Computed values

Calculations on Au substituting for Al (12-fold site) in Fe5Al8 (space group I-43m) (1 in 16) with DFT (PBEsol) yield an a of 8.763 angstrom, a doped-site bond distance d_avg, averaged over the 12 nearest neighbours of 2.638 angstrom and a relative variation of the volume per atom of 1.292 %. Calculations on the (10-11) surface of rhombohedral intermetallic Ti8Ta6Al (space group R-3) (11.8 Å thick film) with PET-MAD-S 1.6 (machine-learned potential) yield a specific surface energy of 2.55 J m⁻². With DFT (r2SCAN), we obtain for Co substituting for Ta (6-fold site) in TaN (space group P-62m) (1 in 18) an a of 5.206 angstrom, a c-axis length of 2.895 angstrom and a relative variation of the volume per atom of -0.375 %. With SevenNet-0 (machine-learned potential), we obtain for trigonal titanium cobalt nickel silicide (Ti2CoNi2Si4) (space group P3m1) a bulk modulus B0 of 151 GPa.